## Si4GeC3 (P-43m, No. 215)
PBEsol results
wavenumber of the lowest-lying optical phonon at the Brillouin zone centre (negative if imaginary): 197.6 cm⁻¹

## Ag4Pt2InAl (P-6m2, No. 187)
HSE06 results
wavenumber of the lowest-lying optical phonon at the Brillouin zone centre (negative if imaginary): 23.82 cm⁻¹